DFT results

Crystal, Space group, Case, Theory, Result
lead sulfide, -, 2D slab, optB88-vdW, directionally averaged hole effective mass (harmonic mean) 0.197 mₑ
ordered W0.5Mo0.5Te2, "P-3m1, trigonal", "Te(i)^{0} defect, 36-site supercell", HSE06@PBE, calculated largest eigenvalue gap in the neighborhood of the Fermi level 0.827 eV; calculated E_LUMO − E_HOMO 0.827 eV